Calculations on a (001) film of WAl (about 11 Å thick) with HSE06 hybrid DFT yield an average DOS within approximately ±0.2 eV of the Fermi level of 0.416 states/eV per atom.